Simulation summary

Compound & Space group & System & Theory & Remark & Result \\
\hline
Zr2PtNi & Amm2, No. 38 & (001) biaxial strain, ε = -0.75% & PET-OMAD-S (machine-learned potential) & - & strain-induced change in total energy 1.340 meV/atom; average in-plane stress (σxx + σyy)/2 (tensile > 0) -1.633 GPa \\
CoNiCu & I4mm, No. 107 & (100) biaxial strain, ε = +2% & PBEsol & doubtful & strain-induced change in total energy 10.09 meV/atom \\
palladium & Fm-3m, No. 225 & (001) biaxial strain, ε = +2% & MEAM (force field) & - & strain-induced change in total energy 4.679 meV/atom; average in-plane stress (σxx + σyy)/2 (tensile > 0) 2.410 GPa \\
Co2GeSi & P2_1, No. 4 & uniaxial [100] strain of +4.5%, laterally clamped & PBE & - & strain-induced change in total energy 17.95 meV/atom; stress along the uniaxial loading direction (positive for tension) 10.13 GPa \\
stannic sulfide & - & nanosheet, uniaxial ε = +1.6% along the shortest lattice translation & PBEsol & - & strain-induced change in total energy 1.862 meV/atom; uniaxial stress as force per unit width (positive for tension) 1.065 N/m \\
W3MoO12 & Pmm2, No. 25 & under biaxial strain of +1.6% in the (001) plane, other dimensions fixed & PET-MAD-S 1.6 (machine-learned potential) & - & strain-induced change in total energy 9.923 meV/atom; average in-plane stress (σxx + σyy)/2 (tensile > 0) 6.941 GPa \\
GeSi5 & P3m1, No. 156 & uniaxial strain ∥ [0001]: -1% & PET-OMAD-S (machine-learned potential) & - & strain-induced change in total energy 0.880 meV/atom; stress along the uniaxial loading direction (positive for tension) -1.423 GPa \\
Ba2SnTiO6 & P4/mmm, No. 123 & under biaxial strain of +4.5% in the (001) plane, other dimensions fixed & rigid-ion Morse (force field) & - & strain-induced change in total energy 52.89 meV/atom; average in-plane stress (σxx + σyy)/2 (tensile > 0) 12.41 GPa \\